First-principles data

Crystal & Symmetry & System & Theory & Remark & Result \\
\hline
beta-carborundum & - & interstitial Ta & G0W0@r2SCAN + r2SCAN relaxation energies & a lower state may be missing; spin-orbit coupling matters here, and is left out; less sure for a partly filled d or f shell; an unsure finite-size correction; a charge may not be stable; not converged with the cell's size; not checked against measurements & charge-state transition level (5+/4+) referenced to the VBM 0.32 eV; charge-state transition level (4+/3+) referenced to the VBM 0.45 eV \\
wurtzite GaN & P63mc & interstitial Fe, in its lowest form at each charge & DFT-HSE06 & not checked against measurements & charge-state transition level (2+/+) referenced to the VBM 1.79 eV; pressure dependence of the (+2/+1) level above E$_V$, d(E$_T$ − E$_V$)/dP -8 meV/GPa; rate of change with pressure of E$_C$ − E$_T$ for the (+2/+1) level 46 meV/GPa \\
beta-trisilicon tetranitride & - & P incorporated on the N sublattice, N site, CN = 3 (Si), d$_{avg}$ = 1.73 Å, M = 1 μB (q = +1), 0 μB (q = 0), metastable at q = 0 & DD-r2SCAN & one charge is never the lowest (negative U) & charge-state transition level (+/0) referenced to the VBM 2.59 eV; charge-state transition level (+/0) under the CBM 4.36 eV \\
indium gallium zinc oxide & P2/m & O self-interstitial, cations ordered, energetically most favourable configuration at each charge & DD-r2SCAN & not checked against measurements & charge-state transition level (0/2-) referenced to the VBM 3.29 eV; pressure dependence of the (0/-2) level above E$_V$, d(E$_T$ − E$_V$)/dP -14 meV/GPa; rate of change with pressure of E$_C$ − E$_T$ for the (0/-2) level 37 meV/GPa \\
P_ad on free-standing ML h-BN & - & - & dielectric-dependent range-separated hybrid r2SCAN & such values missed their lab check & charge-state transition level (+/0) referenced to the VBM 1.94 eV; charge-state transition energy E(+1/0) on the absolute vacuum scale -5.90 eV; charge-state transition level (0/-) referenced to the VBM 5.49 eV; charge-state transition energy E(0/-1) on the absolute vacuum scale -2.35 eV \\
Zr on Cl's site in free-standing monolayer ZrNCl (β) & - & - & DFT-HSE06 & depends on the cell's size; such values missed their lab check & charge-state transition level (2+/+) referenced to the VBM 1.84 eV; charge-state transition level (2+/+) under the CBM 1.05 eV; charge-state transition energy E(+2/+1) on the absolute vacuum scale -5.59 eV \\
C-type dysprosium sesquioxide & - & interstitial N & DFT-HSE06 & a lower state may be missing; the host's gap may be too narrow; this method missed its lab check; 4f levels left out & charge-state transition level (3+/2+) referenced to the VBM 0.72 eV; charge-state transition level (3+/2+) under the CBM 4.75 eV; charge-state transition level (2+/0) referenced to the VBM 1.97 eV; charge-state transition level (2+/0) under the CBM 3.51 eV; charge-state transition level (0/-) referenced to the VBM 2.95 eV; charge-state transition level (0/-) under the CBM 2.53 eV \\
wurtzite beryllium monoxide & P6$_3$mc & interstitial Zn & G0W0@r2SCAN + r2SCAN relaxation energies & a lower state may be missing; the host's gap may be too narrow; the guest may have taken a host atom's site; not converged with the cell's size; not checked against measurements & charge-state transition level (2+/+) referenced to the VBM 6.69 eV; charge-state transition level (+/0) referenced to the VBM 7.07 eV \\